DFT results

Formula, Symmetry, Theory, Effective isotropic shear modulus μ [GPa], E (polycrystalline average) [GPa], Poisson's ratio (polycrystalline average), Elastic stiffness constant C11 [GPa], Elastic stiffness constant C12 [GPa], Elastic stiffness constant C13 [GPa]
FeV2O4, Fd-3m, AM05, 47.9, 132, 0.378, 234, 154, 154
rubidium tetrachlorocuprate, Cmce, r2SCAN+D3, 8.92, 23.4, 0.309, 49.4, 13.2, 13.2